DFT results

With r2SCAN, we obtain for an O-site vacancy next to Nb on the Hf site in m-HfO$_2$ (charge +1, on the O site with 4 Hf at 2.14 to 2.25 Å, atom: Nb with 6 O at 1.93 to 2.25 Å, part of the defect) (remark: the vacancy's electrons may be shared out unevenly) a Nb Bader charge q (ground state) of 2.08 e.
With r2SCAN, we obtain for interstitial Nb in amorphous InGaZnO$_4$ (total charge +5, sample mean over the set of cells) (remark: a learned potential made the glass; a saddle is unconfirmed) an atoms-in-molecules charge of Nb at the migration TS of 2.77 e, a total spin magnetic moment at the top of the migration barrier of 0.0 μ_B, a nearest-neighbor distance of Nb at the transition state of migration of 1.87 Å and a strain energy of the glass at the transition state of migration of 13.20 eV.